First-principles data

We ran transition-state theory on HSE06-D3(BJ)//r2SCAN+rVV10 on the reaction O-[C3H9Si]* + InMe3 → O-InMe2* + [C3H9Si]Me (InMe3 = trimethylindium) at a full inhibitor layer of (dimethylamino)trimethylsilane (bound by SiMe3(NMe2) + H* → SiC3H9* + C2H7N; 2.5 per nm²), less one molecule per cell, on amorphous HfO2 with 6.7 OH/nm² (1.19 nm² cell, gas at 10 Pa) (remark: not checked against measurements; one patch of a glass that a learned potential made; with estimated vibrations) and found that its log10 of the net turnover frequency in s⁻¹ at 150 °C, neglecting competing reactions is -17.9, its log10 of the net turnover frequency in s⁻¹ at 250 °C, neglecting competing reactions is -14.6 and its log10 of the net turnover frequency in s⁻¹ at 350 °C, neglecting competing reactions is -12.7.